Task: estimate the DFT-r2SCAN result for PtCrO4 (I41md).
Answer: shear modulus 97.4 GPa, Young's modulus E 259 GPa, Poisson's coefficient ν 0.33, mass density 8.46 g/cm^3, inverse volume compressibility 251 GPa and universal anisotropy index A^U 3.5

Task: estimate the DFT-r2SCAN result for the Ti-Cu-Sn compound Ti₃Cu₄Sn₂ (P6̄2m).
Answer: shear modulus 58.9 GPa, Young's modulus E 153 GPa, Poisson's coefficient ν 0.30, mass density 7.39 g/cm^3, inverse volume compressibility 129 GPa and universal anisotropy index A^U 0.16

Task: estimate the DFT-r2SCAN result for the strontium iridium oxide Sr₇Ir₄O₁₅ (P2₁).
Answer: shear modulus 55.8 GPa, Young's modulus E 145 GPa, Poisson's coefficient ν 0.30, mass density 7.45 g/cm^3, inverse volume compressibility 119 GPa and universal anisotropy index A^U 0.25

Q: What does DFT-r2SCAN give for La2Cu4AlGe3 (P-4m2)?
A: The shear modulus is 57.8 GPa, the Young's modulus E is 145 GPa, the Poisson's coefficient ν is 0.26, the mass density is 7.14 g/cm^3, the inverse volume compressibility is 100 GPa and the universal anisotropy index A^U is 0.43.

Q: What does r²SCAN+rVV10 give for Ag₂Sr₂SbP (P6̄m2)?
A: The shear modulus is 34.1 GPa, the Young's modulus E is 85.0 GPa, the Poisson's coefficient ν is 0.25, the mass density is 5.88 g/cm^3, the inverse volume compressibility is 51.7 GPa and the universal anisotropy index A^U is 0.37.

Task: estimate the r²SCAN+U result for MoP₂O₇ (P2₁/c).
Answer: shear modulus 34.9 GPa, Young's modulus E 91.8 GPa, Poisson's coefficient ν 0.31, mass density 3.30 g/cm^3, inverse volume compressibility 80.6 GPa and universal anisotropy index A^U 3.8

Q: What does DFT-r2SCAN give for BaCuInS3 (Cmcm)?
A: The shear modulus is 25.9 GPa, the Young's modulus E is 67.7 GPa, the Poisson's coefficient ν is 0.31, the mass density is 5.13 g/cm^3, the inverse volume compressibility is 57.4 GPa and the universal anisotropy index A^U is 0.51.

Task: estimate the DFT-r2SCAN result for the zirconium molybdenum oxide ZrMoO₅ (C2/c).
Answer: shear modulus 28.8 GPa, Young's modulus E 68.6 GPa, Poisson's coefficient ν 0.19, mass density 3.84 g/cm^3, inverse volume compressibility 14.8 GPa and universal anisotropy index A^U 8.7

Q: What does r²SCAN+rVV10 give for KScIn2Cl6 (R-3)?
A: The shear modulus is 7.1 GPa, the Young's modulus E is 18.5 GPa, the Poisson's coefficient ν is 0.31, the mass density is 3.00 g/cm^3, the inverse volume compressibility is 15.7 GPa and the universal anisotropy index A^U is 0.65.

Q: What does DFT-r2SCAN give for KB₂₁H₁₈ (C2)?
A: The shear modulus is 4.7 GPa, the Young's modulus E is 12.1 GPa, the Poisson's coefficient ν is 0.29, the mass density is 1.25 g/cm^3, the inverse volume compressibility is 9.4 GPa and the universal anisotropy index A^U is 1.4.

Q: What does DFT-r2SCAN give for the Ti-Mo compound TiMo₂ (I4/mmm)?
A: The shear modulus is 87.8 GPa, the Young's modulus E is 230 GPa, the Poisson's coefficient ν is 0.31, the mass density is 8.46 g/cm^3, the inverse volume compressibility is 203 GPa and the universal anisotropy index A^U is 0.62.

Task: estimate the DFT-r2SCAN result for SrPd3Rh4O12 (Im-3).
Answer: shear modulus 81.4 GPa, Young's modulus E 218 GPa, Poisson's coefficient ν 0.34, mass density 7.79 g/cm^3, inverse volume compressibility 231 GPa and universal anisotropy index A^U 0.00

Q: What does r²SCAN+U give for the zinc vanadium oxide Zn₂V₃O₈ (P1)?
A: The shear modulus is 51.8 GPa, the Young's modulus E is 139 GPa, the Poisson's coefficient ν is 0.34, the mass density is 4.85 g/cm^3, the inverse volume compressibility is 148 GPa and the universal anisotropy index A^U is 1.7.

Q: What does DFT-r2SCAN give for Cr2Rh3Ir4 (C2/m)?
A: The shear modulus is 175 GPa, the Young's modulus E is 435 GPa, the Poisson's coefficient ν is 0.24, the mass density is 15.9 g/cm^3, the inverse volume compressibility is 280 GPa and the universal anisotropy index A^U is 0.34.

Q: What does DFT-r2SCAN give for the lanthanum manganese rhodium silicide La₂MnRhSi₄ (Amm2)?
A: The shear modulus is 64.9 GPa, the Young's modulus E is 161 GPa, the Poisson's coefficient ν is 0.24, the mass density is 5.94 g/cm^3, the inverse volume compressibility is 105 GPa and the universal anisotropy index A^U is 0.18.

Q: What does r²SCAN+rVV10 give for NbBa₃As₃O (Pnma)?
A: The shear modulus is 16.8 GPa, the Young's modulus E is 44.5 GPa, the Poisson's coefficient ν is 0.32, the mass density is 4.89 g/cm^3, the inverse volume compressibility is 41.3 GPa and the universal anisotropy index A^U is 1.5.

Task: estimate the DFT-r2SCAN result for the V-Pt compound V₁₁Pt (Immm).
Answer: shear modulus 59.6 GPa, Young's modulus E 163 GPa, Poisson's coefficient ν 0.37, mass density 7.86 g/cm^3, inverse volume compressibility 208 GPa and universal anisotropy index A^U 0.61

Task: estimate the DFT-r2SCAN result for Pd₂Ni₂TiZrHfAs₄ (Pm).
Answer: shear modulus 63.3 GPa, Young's modulus E 165 GPa, Poisson's coefficient ν 0.31, mass density 8.70 g/cm^3, inverse volume compressibility 142 GPa and universal anisotropy index A^U 0.18

Q: What does DFT-r2SCAN give for the Sc-Hf compound Sc₅Hf₃ (Pmm2)?
A: The shear modulus is 43.8 GPa, the Young's modulus E is 110 GPa, the Poisson's coefficient ν is 0.25, the mass density is 6.66 g/cm^3, the inverse volume compressibility is 72.9 GPa and the universal anisotropy index A^U is 0.03.

Q: What does r²SCAN+U give for SrTi₃B₄O₁₂ (C2)?
A: The shear modulus is 57.6 GPa, the Young's modulus E is 154 GPa, the Poisson's coefficient ν is 0.34, the mass density is 3.69 g/cm^3, the inverse volume compressibility is 144 GPa and the universal anisotropy index A^U is 1.6.

Q: What does DFT-r2SCAN give for the Sr-Au-Sn compound Sr₃Au₂Sn₄ (C2/m)?
A: The shear modulus is 25.9 GPa, the Young's modulus E is 66.2 GPa, the Poisson's coefficient ν is 0.28, the mass density is 7.25 g/cm^3, the inverse volume compressibility is 46.9 GPa and the universal anisotropy index A^U is 0.55.

Q: What does DFT-r2SCAN give for the La-Mg-Pd-Au compound La₂Mg₄PdAu (Amm2)?
A: The shear modulus is 26.4 GPa, the Young's modulus E is 68.3 GPa, the Poisson's coefficient ν is 0.30, the mass density is 5.80 g/cm^3, the inverse volume compressibility is 55.5 GPa and the universal anisotropy index A^U is 0.99.

Task: estimate the r²SCAN+rVV10 result for Ba₄SbPO (I4mm).
Answer: shear modulus 19.8 GPa, Young's modulus E 50.9 GPa, Poisson's coefficient ν 0.29, mass density 5.01 g/cm^3, inverse volume compressibility 39.9 GPa and universal anisotropy index A^U 0.09

Q: What does DFT-r2SCAN give for black dioptase (CuSiO₃)?
A: The shear modulus is 34.9 GPa, the Young's modulus E is 92.5 GPa, the Poisson's coefficient ν is 0.33, the mass density is 2.98 g/cm^3, the inverse volume compressibility is 88.4 GPa and the universal anisotropy index A^U is 1.3.